Calculated properties

antifluorite Li2O, +2% equibiaxial strain in (111), other strain components zero by LAK → calculated smallest direct gap 6.285 eV
ScGaO3 (scandium gallium oxide) [R32], (0001) in-plane biaxial strain of -2.4% by LDA → calculated smallest direct gap 3.977 eV
zinc-blende InP [F-43m], (001) in-plane biaxial strain of +1% by GW (G₀W₀@PBE) → calculated smallest direct gap 0.778 eV [observed: unstrained InP (sphalerite, F-43m): band gap = 1.35 eV (at Γ)]
NaLi6BiO6 (sodium lithium bismuth oxide) [R-3m] by PBE0@PBE → calculated smallest direct gap 3.583 eV